gaseous B(allyl)Cl2⁻, doublet, anion of: (allyl)dichloroborane by ωB97X-D3(BJ) -> lowest Hirshfeld spin population on one Cl atom 0.01, highest Hirshfeld spin population on one Cl atom 0.02
ZnInGaO₄ (indium gallium zinc oxide) (R3m), V_O, ordered model, (3 Ga + 1 Zn)-coordinated O site, neutral, 1e20 defects/cm³, 300 K, relaxation-time approximation by HSE06 (partly with r2SCAN force constants) + T-matrix and Boltzmann transport (remark: the same calculation in r2SCAN missed its lab check; the real, disordered material conducts heat much less well; a lower structure may have been missed; this charge state may not be the stable one) -> phonon frequency (below which 50% of the heat is carried) 1.5 THz, phonon mean free path (below which 50% of the heat is carried) 240 nm
tellurium-I, substitutional phosphorus atom by HSE06 + a hydrogenic model with r2SCAN's band mass (remark: an unsure finite-size correction; spin-orbit coupling matters here, and is left out; this method missed its lab check) -> transition level above valence band (0/-1) 0.00 eV, transition level below conduction band (0/-1) 0.72 eV
low quartz (silica), boron atom occupying a silicon lattice site, net spin 1 μB at charge 0 and 0 μB at charge -1 by HSE06 hybrid DFT -> transition level above valence band (0/-1) 1.90 eV, transition level below conduction band (0/-1) 5.92 eV
reaction Mo(EtCp)* → Mo(cyclo[C(CHCH3)CHCHCHCH])* + H* on Mo(110) by rev-vdW-DF2 (remark: this method missed its lab check) -> activation barrier from the adsorbed reactant 0.27 eV
pristine TiC(100) surface, etch step NF3(g) → F (on 1 Ti) + NF2 (on 1 Ti) (NF3 breaking its N-F bond), 1.21 nm² cell by r2SCAN+rVV10 (remark: the path was followed in a higher electronic state) -> zero-point correction to the reaction energy (from the separated reactants to the product) -0.03 eV
the gas-phase dissociative electron attachment e⁻ + MoOBr3 → MoBr3⁻ + O by ωB97M-V//ωB97X-D3(BJ) (remark: not checked against measurements; unsure, as CCSD(T) disagrees) -> thermochemical threshold energy at 0 K 3.06 eV
a-HfO₂ with an OH site density of 6.7 sites/nm², reaction SiMe2(nBu)(NMe2) → SiMe2(nBu)* + NMe2* (SiMe2(nBu)(NMe2) = butyl(dimethylamino)dimethylsilane), 1.19 nm² cell, gas at 10 Pa by transition-state theory on r2SCAN+rVV10 (remark: this method missed its lab check on sticking probabilities; a lower path may exist; crowded by its periodic images; one patch of a glass that a learned potential made; the product can fall back, so it assumes a further step that takes 1 s; with estimated vibrations) -> log10 of the net rate per site in s⁻¹, ignoring competing reactions (150 °C) -21.3, log10 of the net rate per site in s⁻¹, ignoring competing reactions (250 °C) -20.5, log10 of the net rate per site in s⁻¹, ignoring competing reactions (350 °C) -20.0, log10 of the net rate per site in s⁻¹, ignoring competing reactions (450 °C) -19.7